Calculated properties

* the gas-phase dissociative electron attachment e⁻ + HMe-amd → CH3NHCNCH3⁻ + CH3, parent molecule: N,N'-dimethylacetamidine: B2GP-PLYP-D3(BJ)//ωB97X-D3(BJ) (remark: not checked against measurements) thermochemical threshold E_th(0 K) 2.92 eV
* electron-induced heterolytic cleavage SiH₂(C₂H₄) → SiH(C₂H₄)⁺ + H⁻ with isomerization of the cation in the gas phase: CCSD(T)//ωB97X-D3(BJ) (remark: not checked against measurements) thermochemical threshold E_th(0 K) 9.98 eV
* dissociative attachment of a free electron to InF₂I (gas phase, products InF₂⁻ and I): ωB97M-V//ωB97X-D3(BJ) (remark: not checked against measurements) thermochemical threshold E_th(0 K) -0.64 eV
* the gas-phase dissociative electron attachment e⁻ + RuBr2(CO)4 → RuBr(CO)4 + Br⁻: r2SCAN-D4//ωB97X-D3(BJ) (remark: not checked against measurements) thermochemical threshold E_th(0 K) -0.70 eV
* gas-phase electron-impact dissociative ionization ZrCl₂(OH) + e⁻ → OH⁺ + ZrCl₂ + 2e⁻: PBE0-D3(BJ)//ωB97X-D3(BJ) (remark: not checked against measurements) thermochemical threshold E_th(0 K) 18.50 eV
* gas-phase dissociative electron attachment e⁻ + Ni(CO)2(py) → Ni(CO)(py)⁻ + CO, py: pyridine: B2GP-PLYP-D3(BJ)//ωB97X-D3(BJ) (remark: not checked against measurements; the double hybrid and the other functionals disagree; spin-contaminated; an electronic state is unsure) thermochemical threshold E_th(0 K) 3.03 eV
* gas-phase dissociative electron attachment e⁻ + Ti(OMe) → Ti⁻ + OCH3: B2GP-PLYP-D3(BJ)//ωB97X-D3(BJ) (remark: not checked against measurements; a ground state's spin is unsure) thermochemical threshold E_th(0 K) 3.96 eV
* gas-phase ion-pair formation e⁻ + Sn(OtBu)3 → Sn(OtBu)2⁻ + OtBu⁺ (rearranged) + e⁻: PBE0-D3(BJ)//ωB97X-D3(BJ) (remark: not checked against measurements) thermochemical threshold E_th(0 K) 6.58 eV
* dissociative electron attachment to gas-phase WSF yielding S⁻ and WF: CCSD(T)//ωB97X-D3(BJ) (remark: not checked against measurements) thermochemical threshold E_th(0 K) 3.67 eV
* gas-phase ion-pair formation e⁻ + Ta(tBu)F4 → Ta(tBu)F3⁺ (rearranged) + F⁻ + e⁻: PBE0-D3(BJ)//ωB97X-D3(BJ) (remark: not checked against measurements) thermochemical threshold E_th(0 K) 9.16 eV
* gas-phase dissociative ionization e⁻ + AlMe3(SMe2) → AlMe2(SMe2)⁺ + CH3 + 2 e⁻: CCSD(T)//ωB97X-D3(BJ) (remark: not checked against measurements) thermochemical threshold E_th(0 K) 8.53 eV
* gas-phase dissociative electron attachment e⁻ + CuCl(CNMe) → CuCl + CNMe⁻ (as loosely held pieces), CNMe: methyl isocyanide: CCSD(T)//ωB97X-D3(BJ) (remark: not checked against measurements) thermochemical threshold E_th(0 K) 2.60 eV
* e + SOCl → O + SCl+ + 2e (dissociative ionization, gas phase): CCSD(T)//ωB97X-D3(BJ) (remark: not checked against measurements) thermochemical threshold E_th(0 K) 14.29 eV
* gas-phase ion-pair formation e⁻ + TaCl2(NMe2) → TaCl(NMe2)⁺ + Cl⁻ + e⁻: CCSD(T)//ωB97X-D3(BJ) (remark: not checked against measurements; a ground state's spin is unsure) thermochemical threshold E_th(0 K) 7.97 eV
* gas-phase dissociative ionization e⁻ + Pt(acac) → Pt⁺ + acac + 2 e⁻, acac: acetylacetonato: ωB97M-V//ωB97X-D3(BJ) (remark: not checked against measurements; far from the other functionals; includes a large, rough spin-orbit shift) thermochemical threshold E_th(0 K) 11.47 eV
* the gas-phase dissociative electron attachment e⁻ + Bi(SH) → Bi + SH⁻: B2GP-PLYP-D3(BJ)//ωB97X-D3(BJ) (remark: not checked against measurements) thermochemical threshold E_th(0 K) 0.09 eV